First-principles data

According to r2SCAN meta-GGA, an extra Na atom in amorphous Ru50Zr50 (relaxed from the largest voids, mean over sites) (remark: not checked against measurements; a learned potential made the glass) has a solution energy relative to bulk Na of 1.93 eV and an E_sol at the saddle point of the easiest hop, referenced to bulk Na of 3.35 eV.
At the optB86b-vdW on r2SCAN geometries level, a silicon-for-niobium substitution (Si_Nb) in NbC (No. 225) (element-rich limits at μ_i = μ_i(pure element) or where a vacancy formation energy reaches zero, other compounds neglected) (remark: not checked against measurements) shows a dissolution energy of Si from bulk Si (Nb-rich) of 2.15 eV and a dissolution energy of Si from bulk Si (C-rich) of 2.03 eV.
According to PBEsol on r2SCAN geometries, an extra Au atom in organosilicate glass (SiCOH) with one methyl group to each Si (charge +1, Fermi level at mid-gap, mean over cells' lowest sites) (remark: not checked against measurements; the glass is a bond-switching model) has a solution energy relative to bulk Au of 3.37 eV and an insertion energy relative to an isolated Au atom of -0.36 eV.
At the RPBE on r2SCAN geometries level, a beryllium-for-tantalum substitution (Be_Ta) in Ta₂N (No. 162) (remark: not checked against measurements) shows a solution energy of Be relative to bulk Be and bulk Ta of 2.06 eV.
At the optB86b-vdW on r2SCAN geometries level, interstitial Si in ZrC (Fm-3m) (remark: not checked against measurements) shows a solution energy of Si relative to bulk Si of 5.00 eV.
According to PBEsol on r2SCAN geometries, interstitial Co in amorphous As₂Se₃ (charge state q = -1, electron chemical potential at midgap, average over the cells' most stable sites) (remark: not checked against measurements; a learned potential made the glass; the guest binds to a flaw of the glass in some cells) has a solution energy relative to bulk Co of 0.08 eV and an insertion energy relative to an isolated Co atom of -5.74 eV.
According to RPBE on r2SCAN geometries, Bi on Nb's site in NbN (P-6m2) (rich limits set by the pure elements or spontaneous vacancies, ignoring other compounds) (remark: not checked against measurements) has a dissolution energy of Bi from bulk Bi (Nb-rich) of 6.46 eV and a dissolution energy of Bi from bulk Bi (N-rich) of 4.55 eV.
At the optB86b-vdW on r2SCAN geometries level, a palladium-for-tantalum substitution (Pd_Ta) in Ta₂AlC (No. 194) (remark: not checked against measurements) shows a solution energy of Pd relative to bulk Pd and bulk Ta of 1.85 eV.
At the r2SCAN+rVV10 on r2SCAN geometries level, one extra Ag atom in porous carbon-doped silicon oxide (SiCOH) with two methyl groups for each three Si (charge state q = +1, electron chemical potential at midgap, average over the cells' most stable sites) (remark: not checked against measurements; the glass is a bond-switching model) shows a solution energy relative to bulk Ag of 2.11 eV and an insertion energy relative to an isolated Ag atom of -1.06 eV.
According to RPBE on r2SCAN geometries, an antimony-for-tungsten substitution (Sb_W) in WC (No. 187) (remark: not checked against measurements) has a solution energy of Sb relative to bulk Sb and bulk W of 6.18 eV.
According to r2SCAN meta-GGA, interstitial Pt in amorphous Si₃N₄ (charge state 0, averaged over the lowest-energy site in each cell) (remark: not checked against measurements; a learned potential made the glass; the guest binds to a flaw of the glass in some cells; the glass settled further in some cells) has a solution energy relative to bulk Pt of 1.35 eV and an insertion energy relative to an isolated Pt atom of -4.32 eV.
At the r2SCAN on r2SCAN+rVV10 geometries level, one HF molecule in SiO₂ glass of ordinary density modelled by the bond-switching method (most stable site in a single supercell, center 2.64 Å from the nearest unperturbed host atom, shortest guest–host distance d(H–O) = 1.75 Å) (remark: not checked against measurements; the glass is a bond-switching model) shows an E(host + dissolved gas) − E(host) − E(free gas) of -0.36 eV.
At the r2SCAN meta-GGA level, a silver-for-silicon substitution (Ag_Si) in NiSi₂ (No. 225) (remark: not checked against measurements) shows a solution energy of Ag relative to bulk Ag and bulk Si of 0.25 eV.
According to HSE06 on r2SCAN geometries, an extra scandium atom in fluorosilicate glass (SiOF) with F content of 7% (charge state q = +1, electron chemical potential at midgap, average over the cells' most stable sites) (remark: not checked against measurements; the glass is a bond-switching model) has an insertion energy relative to an isolated Sc atom of -4.63 eV.
According to r2SCAN meta-GGA, La on Ir's site in IrO2 (P42/mnm) (remark: not checked against measurements) has a solution energy of La relative to bulk La and bulk Ir of -3.66 eV.
According to PBEsol on rescaled r2SCAN geometries, one chlorine atom captured by a single vacancy in V (No. 229) (Cl coordinated by 10 V, vacancy formation energy included, Cl referenced to gas-phase Cl₂) (remark: not checked against measurements; run without spin, though r2SCAN would give the crystal moments) has a heat of solution without zero-point correction of 0.75 eV and a heat of solution with the ZPE correction calculated in r2SCAN of 0.77 eV.
At the r2SCAN+rVV10 on rescaled r2SCAN geometries level, Ar trapped at a vacancy of Si in ZrSi2 (Cmcm) (the lowest of the inequivalent Si sites, Ar next to 12 Si and 4 Zr, including the vacancy's formation, Ar taken from Ar gas, removed Si referred to the pure element) (remark: not checked against measurements) shows a heat of solution without zero-point correction of 5.33 eV and a heat of solution with the ZPE correction calculated in r2SCAN of 5.35 eV.
According to HSE06 on r2SCAN geometries, interstitial Rh in amorphous Zn₂SiO₄ (charge state q = +1, electron chemical potential at midgap, average over the cells' most stable sites) (remark: not checked against measurements; a learned potential made the glass) has an insertion energy relative to an isolated Rh atom of -3.37 eV.
According to optB86b-vdW on r2SCAN geometries, a rhenium-for-aluminum substitution (Re_Al) in TiAl₃ (No. 139) (most stable of the symmetry-inequivalent sites) (remark: not checked against measurements) has a solution energy of Re relative to bulk Re and bulk Al of 0.97 eV.
According to RPBE on r2SCAN geometries, an yttrium-for-titanium substitution (Y_Ti) in TiC (No. 225) (remark: not checked against measurements) has a solution energy of Y relative to bulk Y and bulk Ti of 3.22 eV.
According to r2SCAN+rVV10 on rescaled r2SCAN geometries, Cl at a vacancy trap on the B sublattice of TiB₂ (No. 191) (Cl neighboring 3 B and 6 Ti, vacancy creation included, reference states: Cl₂(g) for added Cl, elemental boron for removed B) (remark: not checked against measurements) has a heat of solution without zero-point correction of 8.68 eV and a heat of solution with the ZPE correction calculated in r2SCAN of 8.71 eV.
According to PBEsol on rescaled r2SCAN geometries, interstitial iodine (Iᵢ) in RhSi (No. 62) (preferred site, I chemical potential from I2(g)) (remark: not checked against measurements; the lowest interstitial has a host atom off its site, which may take a high barrier to reach; the small cell strains the interstitial, raising its energy) has a heat of solution without zero-point correction of 5.82 eV and a heat of solution with the ZPE correction calculated in r2SCAN of 5.85 eV.
According to r2SCAN meta-GGA, an yttrium-for-silicon substitution (Y_Si) in NbSi₂ (No. 180) (element-rich limits at μ_i = μ_i(pure element) or where a vacancy formation energy reaches zero, other compounds neglected) (remark: not checked against measurements) has a dissolution energy of Y from bulk Y (Nb-rich) of 2.05 eV and a dissolution energy of Y from bulk Y (Si-rich) of 2.86 eV.
According to optB86b-vdW on r2SCAN geometries, a potassium-for-copper substitution (K_Cu) in CuAl₂ (No. 140) (remark: not checked against measurements) has a solution energy of K relative to bulk K and bulk Cu of 4.81 eV.